Calculated properties

| Formula | Symmetry | System | Method | Remark | Result |
|---|---|---|---|---|---|
| FeLaO<sub>6</sub>Sb<sub>2</sub> | R3 | - | PBEsol | - | highest spin magnetic moment among all atomic sites 3.914 Bohr magnetons |
| ScInN2 | P2/m | O substituting for N (site 3 of 4), 1 in 12 | LDA | doubtful: it includes the strain energy of another functional's geometry | substitution energy E<sub>sub</sub> -2.20 eV |